{"compound": "ZrMg2O4", "space_group": "I-42d", "system": "point defect N(O), 12.5% N", "method": "DFT (PBEsol)", "total spin magnetic moment of the cell [μ_B]": 1, "max. atomic spin moment ms [μ_B]": 0.594}